First-principles data

| crystal | space group | method | m_e* in the ab plane [m_0] | electron m* (∥ c) [m_0] |
|---|---|---|---|---|
| CrO(OH) | R3m | r²SCAN+U+rVV10 | 1.5 | 2.1 |